Relaxed structures from a DFT study of Ru(CH2CHCHCH2)(PhEt) adsorbed on Ru(0001) precovered with 10.1 H per nm²

They can include metastable forms and reference structures, such as a clean host or a free molecule. Learned potentials proposed many of the starting structures, and made any amorphous part.

A slab (C12H32Ru101), relaxed in rev-vdW-DF2 with the first 50 atoms held:
145
Lattice="13.5531 0 0 -6.7765 11.7373 0 0 0 27.5" pbc="T T F"
Ru 0 1.565 6
Ru 2.711 1.565 6
Ru 5.421 1.565 6
Ru 8.132 1.565 6
Ru 10.842 1.565 6
Ru -1.355 3.912 6
Ru 1.355 3.912 6
Ru 4.066 3.912 6
Ru 6.777 3.912 6
Ru 9.487 3.912 6
Ru -2.711 6.26 6
Ru 0 6.26 6
Ru 2.711 6.26 6
Ru 5.421 6.26 6
Ru 8.132 6.26 6
Ru -4.066 8.607 6
Ru -1.355 8.607 6
Ru 1.355 8.607 6
Ru 4.066 8.607 6
Ru 6.776 8.607 6
Ru -5.421 10.955 6
Ru -2.711 10.955 6
Ru 0 10.955 6
Ru 2.711 10.955 6
Ru 5.421 10.955 6
Ru 1.355 0.782 8.138
Ru 4.066 0.782 8.138
Ru 6.777 0.782 8.138
Ru 9.487 0.782 8.138
Ru 12.198 0.782 8.138
Ru 0 3.13 8.138
Ru 2.711 3.13 8.138
Ru 5.421 3.13 8.138
Ru 8.132 3.13 8.138
Ru 10.843 3.13 8.138
Ru -1.355 5.477 8.138
Ru 1.355 5.477 8.138
Ru 4.066 5.477 8.138
Ru 6.777 5.477 8.138
Ru 9.487 5.477 8.138
Ru -2.711 7.825 8.138
Ru 0 7.825 8.138
Ru 2.711 7.825 8.138
Ru 5.421 7.825 8.138
Ru 8.132 7.825 8.138
Ru -4.066 10.172 8.138
Ru -1.355 10.172 8.138
Ru 1.355 10.172 8.138
Ru 4.066 10.172 8.138
Ru 6.777 10.172 8.138
Ru 5.423 1.558 10.239
Ru 2.708 6.266 10.249
Ru 8.135 6.268 10.245
Ru 0.006 10.953 10.248
Ru -0.002 1.563 10.26
Ru 2.717 1.565 10.274
Ru 8.12 1.567 10.288
Ru 10.846 1.565 10.263
Ru -1.354 3.912 10.262
Ru 1.358 3.91 10.258
Ru 4.081 3.908 10.261
Ru 6.774 3.911 10.258
Ru 9.482 3.914 10.27
Ru -2.706 6.255 10.266
Ru 0.001 6.255 10.267
Ru 5.427 6.263 10.255
Ru -4.065 8.612 10.267
Ru -1.356 8.611 10.268
Ru 1.364 8.606 10.276
Ru 4.076 8.605 10.263
Ru 6.772 8.601 10.271
Ru -5.424 10.955 10.259
Ru -2.714 10.962 10.256
Ru 2.715 10.957 10.26
Ru 5.422 10.954 10.257
Ru 2.71 3.132 12.33
Ru 8.13 3.12 12.346
Ru 1.347 5.473 12.344
Ru 9.494 5.494 12.326
Ru 2.689 7.818 12.348
Ru 8.172 7.814 12.32
Ru -1.354 10.179 12.344
Ru 1.362 0.788 12.381
Ru 4.095 0.801 12.374
Ru 6.738 0.791 12.381
Ru 9.481 0.785 12.39
Ru 12.198 0.781 12.387
Ru 0.02 3.141 12.389
Ru 10.817 3.14 12.39
Ru -1.374 5.494 12.391
Ru 4.015 5.48 12.351
Ru 6.847 5.493 12.39
Ru -2.721 7.815 12.358
Ru -0.004 7.83 12.386
Ru 5.441 7.766 12.423
Ru -4.041 10.166 12.383
Ru 1.34 10.188 12.374
Ru 4.059 10.171 12.384
Ru 6.779 10.175 12.382
Ru 5.413 3.136 12.452
H 2.721 0.002 13.388
H 8.128 0.025 13.405
H 1.368 2.346 13.432
H -1.355 2.355 13.41
H 9.475 2.354 13.439
H 0.021 4.687 13.427
H 10.813 4.71 13.434
H -1.376 7.042 13.438
H 1.351 7.018 13.421
H -5.42 9.417 13.399
H -2.742 9.395 13.434
H 0.012 9.397 13.418
H 2.73 9.386 13.414
H 5.42 9.39 13.373
H -6.771 11.731 13.428
H 4.065 11.732 13.429
C 5.362 4.086 14.4
Ru 5.42 1.647 14.543
C 6.648 4.809 14.488
C 4.155 4.938 14.472
C 4.259 6.359 14.518
C 5.534 7.05 14.542
C 6.74 6.226 14.599
H 7.506 4.225 14.841
H 3.23 4.473 14.828
H 3.376 6.927 14.826
H 8.851 6.213 15.032
H 8.146 7.836 14.963
H 5.564 7.986 15.108
H 0.252 11.04 15.189
H 5.314 3.314 15.282
C 7.955 6.8 15.297
H -1.55 10.747 15.317
C -0.725 11.459 15.426
H 3.437 0.055 15.522
C 3.691 1.097 15.732
H 2.829 1.769 15.712
C 6 0.723 16.438
C 4.772 1.418 16.611
C 7.76 6.789 16.822
H 6.9 1.065 16.955
H 6.891 7.394 17.12
H 7.602 5.763 17.187
H 4.737 2.29 17.27
H 8.648 7.199 17.324
